DFT results

Calculations on a (110) slab of SrCaAuAl in Amm2 (9.4 Å film) with r2SCAN yield an average nearest-neighbor distance of 2.862 Å, a film thickness measured between the outermost atomic centers of 8.098 Å and a shortest interatomic contact of 2.538 Å.
Calculations on Nb3CrFe8 in Cm with PBEsol (remark: doubtful) yield a lattice constant a of 8.123 Å, a cell length b of 4.690 Å and a unit cell dimension c of 8.115 Å.
Calculations on silicon substituting for oxygen (Si_O) in AgNCO in Cmcm (1 in 8) with mTASK yield a net μ_spin per cell of 1.998 μB and a highest spin moment of any atom of 0.372 μB.
With PBEsol, we obtain for rock-salt CaO in Fm-3m a longitudinal acoustic velocity (polycrystalline average) of 8.046 km/s, an isotropic aggregate VS of 4.830 km/s and an elastic Debye temperature θD of 667.4 K. In experiments on it, the longitudinal speed of sound is 8.118 km/s (rock salt, 298 K, Hill average of single-crystal constants, ultrasonic pulse), the transverse speed of sound is 4.812 km/s (lime, polycrystal, 298 K, 98% dense, ultrasonic interferometry) and the Debye temperature is 680 K.
With HSE06, we obtain for the (11-20) surface of VTa2NbC4 in R-3m (6.2 Å film) a calculated bandgap energy of 0.00 eV.
Calculations on a (11-20) slab of CoPt2Ni in R-3m (4.0 Å film) with r2SCAN yield a DOS within ~0.2 eV of EF of 0.865 states/eV per atom, a spin polarization ratio near the Fermi energy of -53.88 % and a highest spin moment of any atom of 2.177 μB.
Calculations on a (10-11) slab of Li2CaAg2As2 in R-3m (7.5 Å film) with PBEsol yield a VBM depth below vacuum of 3.56 eV.
Calculations on a (110) slab of Ni4Zn in I4/m (11.8 Å film) with r2SCAN yield a DOS within ~0.2 eV of EF of 0.935 states/eV per atom, a spin polarization ratio near the Fermi energy of -65.04 % and a highest spin moment of any atom of 0.741 μB.